compound & symmetry & theory & result \\
\hline
orthorhombic Co$_{6}$MgZr$_{5}$ & Immm & r2SCAN meta-GGA & mean Bader basin volume V$_{Bader}$ of Mg 5.7 Å³; mean Bader basin volume V$_{Bader}$ of Zr 14.2 Å³; mean Bader basin volume V$_{Bader}$ of Co 19.3 Å³ \\
orthorhombic Ir$_{6}$Sc$_{5}$Zn & Immm & r2SCAN meta-GGA & mean Bader basin volume V$_{Bader}$ of Sc 9.2 Å³; mean Bader basin volume V$_{Bader}$ of Ir 22.4 Å³; mean Bader basin volume V$_{Bader}$ of Zn 11.4 Å³ \\
orthorhombic As$_{2}$Ca & Cmcm & r2SCAN meta-GGA & mean Bader basin volume V$_{Bader}$ of Ca 13.5 Å³; mean Bader basin volume V$_{Bader}$ of As 26.9 Å³ \\
monoclinic CuGeLa$_{3}$ & C2/m & r2SCAN meta-GGA & mean Bader basin volume V$_{Bader}$ of La 29.3 Å³; mean Bader basin volume V$_{Bader}$ of Cu 24.3 Å³; mean Bader basin volume V$_{Bader}$ of Ge 34.1 Å³ \\
tetragonal GaMg$_{2}$Zr & P4/mmm & r2SCAN meta-GGA & mean Bader basin volume V$_{Bader}$ of Mg 7.2 Å³; mean Bader basin volume V$_{Bader}$ of Zr 25.4 Å³; mean Bader basin volume V$_{Bader}$ of Ga 33.2 Å³ \\
rhombohedral Au$_{3}$Cs$_{2}$RbSb$_{2}$ & R-3m & r²SCAN+rVV10 & mean Bader basin volume V$_{Bader}$ of Cs 36.4 Å³; mean Bader basin volume V$_{Bader}$ of Rb 33.5 Å³; mean Bader basin volume V$_{Bader}$ of Au 31.2 Å³; mean Bader basin volume V$_{Bader}$ of Sb 41.2 Å³ \\
monoclinic As$_{4}$GePd & P2$_{1}$/c & r2SCAN meta-GGA & mean Bader basin volume V$_{Bader}$ of Pd 17.3 Å³; mean Bader basin volume V$_{Bader}$ of Ge 16.1 Å³; mean Bader basin volume V$_{Bader}$ of As 20.7 Å³ \\
triclinic C$_{16}$H$_{32}$N$_{6}$NiO$_{14}$ & P-1 & r²SCAN+rVV10 & mean Bader basin volume V$_{Bader}$ of N 11.2 Å³; mean Bader basin volume V$_{Bader}$ of H 3.3 Å³; mean Bader basin volume V$_{Bader}$ of Ni 8.9 Å³; mean Bader basin volume V$_{Bader}$ of C 9.5 Å³; mean Bader basin volume V$_{Bader}$ of O 17.4 Å³ \\